Calculated properties

the calcium cobalt copper boride CaCo₃CuB (#191) (biaxially strained by +0.75% in the (0001) plane) was studied in DFT (r2SCAN), where its average DOS within approximately ±0.4 eV of the Fermi level equals 0.746 states/eV per atom, its electron spin polarization in an energy window around E_F equals -60.12 % and its maximum site-projected spin moment equals 1.089 μ_B.

Within GAM, Cd3SeTe2 (Immm) is found to have an average DOS within approximately ±0.4 eV of the Fermi level of 0.329 states/eV per atom.

the Ag-Au-In-Sn compound Ag₃AuIn₅Sn₃ (#8) was studied in BEEF-vdW, where its average DOS within approximately ±0.4 eV of the Fermi level equals 0.380 states/eV per atom.

the niobium hafnium platinum sulfide NbHfPt₂S₈ (#12) was studied in r2SCAN+rVV10, where its average DOS within approximately ±0.4 eV of the Fermi level equals 0.232 states/eV per atom.